Calculated properties

gaseous Zr(OMe)4(OMe2), name: (dimethyl ether)tetramethoxozirconium | ωB97M-V//ωB97X-D3(BJ) | carbon 2p content of the orbital containing the added electron in the fragmented negative ion: 69 % | oxygen 2p content of the orbital containing the added electron in the fragmented negative ion: 25 % | ⟨r²⟩^(1/2) of the extra electron's orbital in the dissociated anion: 1.5 Å
amorphous In-Zn-O with In:Zn = 1:5, Zn atom (with a share of the trapped electrons; neighbours O at 2.01, 2.08 and 2.15 Å; nearest metal In at 2.61 Å; 5.16 Å from the defect) at interstitial H (charge -1; as a hydroxyl; nearest metals Zn at 2.3 Å, Zn at 2.5 Å, Zn at 2.5 Å, Zn at 2.5 Å and In at 2.8 Å) | HSE06 on r2SCAN geometries (remark: such values missed their lab check; a learned potential made the glass; it may ionize in a larger cell; metals trap two of the electrons, and in HSE06 such forms are almost never as stable as charge +1; includes a lasting rearrangement of the glass) | C_Q (e²qQ/h) of ⁶⁷Zn: -15.8 MHz | electric-field-gradient (EFG) asymmetry η: 0.15
Ge-Si hydrolysis step in acidic wet etching of SiGe (modeled by the Ge(SiH$_3$)$_2$(OH)-SiH$_3$ cluster) with aqueous H$_3$O⁺, 3 additional explicit water molecules, 1 M etchant, direct pathway without adduct formation | ωB97M-V/SMD//B3LYP-D4 (remark: this method missed its lab check; probably too high, as the hydronium must stay beside the bond) | G$_{rel}$ of the reactant complex (RC) at 25 °C, with the infinitely separated reactants set to zero: 20.3 kJ mol⁻¹ | Gibbs energy at 25 °C of the activated complex (forming Ge···O, breaking Ge···Si, transfer of H) minus that of the isolated reactants: 181.1 kJ mol⁻¹ | ΔG$_{PC}$ relative to isolated reactants (T = 25 °C): 11.5 kJ mol⁻¹
F–Si(100)(2×1) with one Si–F bond per dimer atom, C atom (bonded to 3 H and N; C-N 1.45 Å; one of 3 alike) of intact adsorbed HfCp(NMe2)3, coverage 0.85 × 10¹⁴ cm⁻² | r2SCAN on r2SCAN+rVV10 geometries (remark: partly dissociated, with a bond stretched by over 18%; at best metastable, as a reacted form is lower) | ground-state partial charge on C from Bader analysis: 0.46 e | net Bader charge of the core-ionized carbon atom, core-hole charge included: -0.70 e | extra electrons in the adsorbate's Bader volumes with the core hole relative to the ground state (overestimate of charge transfer): 0.09 | range of initial-state C 1s core-level shifts among like atoms (max − min): 0.18 eV
cubic Ge [No. 227], Te on Ge's site at the 90° Shockley partial, Burgers vector 1/6⟨112⟩, line along ⟨110⟩, glide plane (111), core structure: glide set, with the double-period reconstruction, one defect per 16.1 Å of line | HSE06 on r2SCAN geometries (remark: the same calculation in r2SCAN missed its lab check in Si; an electronic state is unsure) | dislocation binding energy with the Fermi level at the middle of the band gap, positive if attractive, defect charge +2 in the bulk and +1 at the dislocation core: 0.74 eV | dislocation binding energy of the defect with charge +1, positive if attractive: 0.95 eV
Zr [P63/mmc], Mo on Zr's site at the prismatic ⟨a⟩ edge dislocation, Burgers vector 1/3⟨11-20⟩, line along [0001], glide plane (1-100), one defect per 10.2 Å of line | PBEsol | distance between Mo and its closest neighboring atom at the core: 2.62 Å | Löwdin atomic charge of Mo at the dislocation core: -0.04 e | core-centre distance of the minimum-energy site: 1.6 Å | Voronoi excess volume of its most favourable core site before segregation: -4.2 %
cubic ZrN [No. 225], [111] tensile test at a constant confining pressure of 4 GPa, other stresses relaxed, stress and strain measured from the hydrostatically compressed state | r2SCAN | dilatation at 1% applied strain in tension: 0.4 % | dilatation at 2.5% applied strain in tension: 1.0 % | dilatation at 5% applied strain in tension: 2.1 % | dilatation at 7.5% applied strain in tension: 3.2 % | dilatation at 10% applied strain in tension: 4.6 % | dilatation at 12.5% applied strain in tension: 5.9 %
α-quartz SiO2(10-10) with 7.6 vicinal silanols per nm², after adsorbing 3.1 HCl per nm², reaction HCl(g) → HCl(surface, split or whole), 1.31 nm^2 surface supercell | RPBE//r2SCAN+rVV10 (remark: not checked against measurements) | mean energy change of the reaction on going from zero to this coverage: 0.00 eV | ΔE$_r$ averaged over the coverage interval starting at 1.5 nm⁻² and ending at this coverage: 0.02 eV
amorphous In-Ga-Zn oxide (In:Ga:Zn = 3:2:1), H atom (neighbours Ga at 1.62 Å (which has 4 O), In at 2.40 Å (5 O); nearest O at 2.51 and 2.51 Å) at an O vacancy holding one H (charge +1; as H on metal; the missing O was bonded to 2 In, 1 Ga and 1 Zn; nearest metals Ga at 1.8 Å, Zn at 2.1 Å, In at 2.2 Å, In at 2.5 Å and In at 3.4 Å) | HSE06 on r2SCAN geometries (remark: such values missed their lab check, which had only other elements; a learned potential made the glass) | quadrupolar coupling C_Q(²H): 0.067 MHz | electric-field-gradient (EFG) asymmetry η: 0.09
dissociation of adsorbed cyclo[CH(SiCl$_3$)CHCHCHCH] into adsorbed Cp and SiCl$_3$ on the Si-terminated HfSi(210) surface (lattice parameters b < c < a) | harmonic transition-state theory on optB88-vdW//rev-vdW-DF2 (remark: the same calculation in rev-vdW-DF2 missed its lab check on barriers) | log10 of the forward rate constant in s⁻¹ at 200 °C: 7.6 | log10 of the forward rate constant in s⁻¹ at 300 °C: 8.5 | log10 of the forward rate constant in s⁻¹ at 400 °C: 9.1 | log10 of the reverse rate constant in s⁻¹ at 300 °C, per site at unit coverages: -9.3 | log10 of the reaction probability per gas-surface collision at 300 °C: 0.0
shorted MFM stack of RuAl(110)/o-Hf$_{0.5}$Zr$_{0.5}$O$_2$(001) (Pca21)/RuAl(110), 8 cation planes thick, ordered alloy, CsCl-type RuAl strained to fit the film, abrupt single-domain model, polarization counted from cubic fluorite, with 1/2 O added for each outermost cation at its top interface | PBEsol on r2SCAN+rVV10 geometries (remark: not checked against measurements; such voltages were far off in lab checks, mostly with the wrong sign) | top-minus-bottom electron barrier asymmetry at D = 0, expressed as a voltage: 0.01 V
clean monoclinic ZrO$_2$($\bar{1}$11) slab, C atom (bonded to 2 O, and to O and Zr of the surface) of intact adsorbed CO2, coverage 0.75 × 10¹⁴ cm⁻² | HSE06 ΔSCF on r2SCAN+rVV10 geometries (remark: its lab check passed, but had no case like this; less sure, as electrons probably drifted into a level that the hole pulls down) | C 1s binding energy (referenced to the vacuum level of the adsorbate-free surface, calibrated to one measured line): 294.86 eV
h-BN [No. 194], interstitial H atom, M$_{tot}$ = 1 μ_B at q = 0, M$_{tot}$ = 0 μ_B at q = -1 | DD-r2SCAN + one-dimensional multiphonon theory with HSE06 coupling (remark: one charge is never the lowest (negative U); such values missed their lab check badly, and real capture can be far faster) | direct non-radiative multiphonon capture cross-section for electrons at 300 K, defect initially in charge state 0: 1.2e-21 cm²
wurtzite-type Al$_{0.67}$Sc$_{0.33}$N(0001) capacitor with Ta-terminated TaN(111) electrodes at zero bias, 8 cation planes thick, ordered alloy with zigzag chains of the rarer cation, rock-salt TaN strained to fit the film, abrupt single-domain model, polarized from bottom to top, with one N moved from the film's outermost layer into the electrode at the bottom interface, one per 55 Å², neutral cell, planes counted from the interface that the polarization points away from | r2SCAN+rVV10 (remark: not checked against measurements; the electrode is strained by up to 5.4%; an electrode reconstructed) | DOS at the Fermi level in cation layer 7: 0.0075 per eV per cation | DOS at the Fermi level in cation layer 8: 0.032 per eV per cation
hexagonal La$_2$O$_3$ [No. 164], vanadium substitutional on La, M$_{tot}$ = 0 μ_B at q = +2, M$_{tot}$ = 1 μ_B at q = +1 | DD-r2SCAN (remark: from an extrapolated curve; such barriers missed their lab check, and real ones can be far lower) | classical electron-capture energy barrier from the crossing of the configuration-coordinate curves, initial charge +2: 0.61 eV
Ti-O hydrolysis step in acidic wet etching of TiO$_2$ (modeled by the Ti(OH)$_3$-OTi(OH)$_3$ cluster) with aqueous H$_3$O⁺, with 1 more explicit water and 1 M etchant, by hydrolysis | B3LYP-D4/C-PCM (remark: this method missed its lab check; the metal has fewer neighbors than in many solids, so may react far more easily than its film; the metal may hold too few waters; with so few waters the barrier may be far off; ωB97M-V's barriers on metals are below measured ones; forms with a further bridge, which can be much lower, were left out) | Gibbs free energy increase at 25 °C between the two points that define the ωB97M-V barrier: 42.7 kJ mol⁻¹
W(CO)$_6$ adsorbed at a hydroxylated β-Ga$_2$O$_3$(010) surface with 5.8 singly coordinated and 5.8 bridging OH per nm², molecularly adsorbed at 0.73 per nm² | r2SCAN+rVV10 | O-H(surf)···O hydrogen bond length (shortest, H···O): 2.07 Å | largest Δr(W–C) upon adsorption: -0.033 Å
HCO adsorbed on the MeCp-precovered Rh(111) surface (1.9 MeCp/nm²), cell cross-section 1.57 nm^2 | optB88-vdW//rev-vdW-DF2 (remark: the same calculation in rev-vdW-DF2 missed its lab check on clean surfaces) | E$_{form}$ (ref. CH$_4$(g), H$_2$O(g), H$_2$(g)): 1.11 eV
monoclinic (P21/c) HfO2 with Se on 3.12% of the anion sites, stress-free, Hf32O62Se2 cell | LDA (remark: not checked against measurements) | tr(ε$_∞$)/3: 5.33
monoclinic HfO$_2$, defect pair of a S substitutional on O and an In substitutional on Hf, charge 0, spin 1/2, on the O site with 3 Hf at a mean 2.08 Å, about C1 symmetry, nucleus: S with 1 In at 2.36 Å, 2 O at 2.36 to 2.62 Å and 3 Hf at 2.46 to 2.84 Å, part of the defect and with the most spin | PBEsol on HSE06 geometries (remark: this charge is never the stable one) | C$_Q$(³³S): -26.5 MHz | spin-up minus spin-down electron count in the atom's Voronoi cell: 0.437 electrons
amorphous In-Ga-Zn oxide (In:Ga:Zn = 2:3:1), O atom (neighbours Ga at 1.83 Å (which has 4 O), In at 2.07 Å (6 O), In at 2.19 Å (5 O)), defect-free, quenched sample 6, 1 eV broadening, energy scale calibrated to ZnO's measured peak | r2SCAN with a full core hole (remark: such values missed their lab check; a learned potential made the glass) | X-ray absorption peak energy E$_p$ (O K edge, 5th of 5 peaks): 544.5 eV
decomposition of surface-bound Si$_2$Cl$_6$ to surface-bound SiCl$_2$SiCl$_3$ and Cl on Si-terminated ZrSi$_2$(021) (c < a < b) | rev-vdW-DF2 (remark: this method missed its lab check; DFT didn't follow the whole path) | apparent activation energy relative to the gas-phase reactant: -0.33 eV
hexagonal VSi$_2$ [No. 180], He hopping between interstitial positions, along the slowest direction, in the (001) plane | PBEsol + harmonic transition-state theory on rescaled r2SCAN geometries and vibrations (remark: not checked against measurements; rough, as the barrier is comparable to kT; most of the impurity would be trapped at vacancies, so a measured diffusivity would be lower; reaching this path from the most stable site may cost more) | log10 of the diffusion coefficient in m²/s at 100 °C: -11.3 | log10 of the diffusion coefficient in m²/s at 400 °C: -9.4 | log10 of the diffusion coefficient in m²/s at 800 °C: -8.5 | effective activation energy of diffusivity, −k$_B$ d(ln D)/d(1/T), at 400 °C: 0.30 eV | log10 of the diffusion pre-exponential factor D$_0$ (m²/s) at 400 °C: -7.1
4H-SiC [P63mc], Be on Si's site next to Cl on C's site, 4H polytype, charge 0, spin 1/2, on the hexagonal site of C and the quasi-cubic site of Si, about C1 symmetry, nucleus: Cl with 3 Si at 2.21 to 2.50 Å and 1 Be at 2.23 Å, part of the defect, 2.5 Å from the atom with the most spin | r2SCAN on HSE06 geometries (remark: the sign means little, as η is near 1) | ³⁵Cl quadrupole coupling constant: 16.9 MHz
Hf$_{0.5}$Zr$_{0.5}$O$_2$ in the polar orthorhombic Pca2_1 phase, ε = +1% (biaxial), (101) film, Hf$_{16}$Zr$_{16}$O$_{64}$ SQS supercell, uniform P reversal along the tetragonal-mediated path | HSE06 on r2SCAN+rVV10 geometries (remark: not checked against measurements) | switching barrier E$_b$: 54.9 meV per formula unit
glassy In$_2$O$_3$, O vacancy holding one H (charge 0; as H on metal; the missing O was bonded to 4 In; nearest metals In at 2.4 Å, In at 2.5 Å, In at 2.5 Å, In at 2.5 Å and In at 2.6 Å) | HSE06 on r2SCAN geometries (remark: not checked against measurements; a learned potential made the glass; it may ionize in a larger cell; this form is never the stable one in HSE06) | rms EPR linewidth ΔB$_{rms}$ (whole pattern, In, Ga and H hyperfine structure): 363.2 mT | RMS field spread σ$_B$ of the whole In, Ga and H EPR hyperfine pattern about its center of gravity (largest single-nucleus contribution excluded): 55.6 mT | fractional spin participation ratio in a supercell of approximately 180 atoms: 0.039
B in-diffusion at γ-TiAl(110) with Al termination, indices of the four-atom cell, 1.5 B atoms/nm², from its most stable site up to 2.15 Å deep to that 2.15 to 5 Å deep | BEEF-vdW on rescaled rev-vdW-DF2 geometries (remark: not checked against measurements; a whole plane shifted sideways, so it may depend on the slab's size) | effective barrier for the overall process, ZPE not included: 2.21 eV
dissociation of adsorbed SiCl$_4$ into adsorbed SiCl$_3$ and adsorbed Cl on the Si-terminated (111) surface of NiSi$_2$ precovered with 5.2 Cl per nm², cell cross-section 1.15 nm^2 | RPBE//rev-vdW-DF2 (remark: not checked against measurements) | ΔE$_{rxn}$ (species adsorbed separately): 0.39 eV
Si–Si bond oxidation in SiH(SiH$_3$)$_2$-SiH$_3$ (Si cluster model) by aqueous HO$_2$⁻, no further explicit waters, etchant at 1 mol/L, an alternative to the lowest path found, multistep oxidation | ωB97M-V/SMD//B3LYP-D4 (remark: this method missed its lab check; rough, as a constrained structure stands in for a saddle; with so few waters the barrier may be far off) | effective activation Gibbs energy at 25 °C (maximum rise above the lowest preceding minimum, reactants included): 30.4 kJ mol⁻¹
NH$_2$- and NH-terminated a-Si$_3$N$_4$ (rearranged structure), one impact of a neutral 25 eV O atom, normally incident, aimed 1.12 Å from N at depth 4.2 Å and 0.41 Å from Si at depth 5.2 Å, substrate temperature 0 K, depths relative to the highest substrate atom, negative above it | r2SCAN molecular dynamics (remark: one trajectory, not a mean; a learned potential made the glass) | projectile depth after 245.6 fs: 4.13 Å
(111) surface of SrF$_2$, reaction Sr* + 2 F* + HI(g) → Sr vacancy + SrFI(g) + HF(g) at a top Sr atom (originally bonded to 7 F), 1.29 nm^2 surface supercell | HSE06-D3(BJ)//r2SCAN+rVV10 (remark: r2SCAN+rVV10 missed its lab check on which materials etch) | overall reaction energy per removed atom: 6.08 eV
glassy InGaZnO$_4$, O atom (bonded to 2 Ga and 1 Zn; to 1 In, 1 Ga and 1 Zn without the defect; 3.65 Å from the defect) at an O vacancy holding two H (charge 0; as one H on metal and a hydroxyl; the missing O was bonded to 3 In; nearest metals In at 2.0 Å, In at 2.2 Å, In at 2.3 Å, Zn at 3.0 Å and In at 3.2 Å) | LAK on r2SCAN geometries (remark: such values missed their lab check; a learned potential made the glass; includes a lasting rearrangement of the glass) | ¹⁷O C_Q: 4.27 MHz